Simulation summary

Crystal & Space group & Method & Atomic volume [Å³ per atom] \\
\hline
Li$_{3}$PSe$_{4}$ (lithium tetraselenophosphate) & Pmn2$_{1}$ & PET-MAD-S 1.6 (machine-learned potential) & 23.1 \\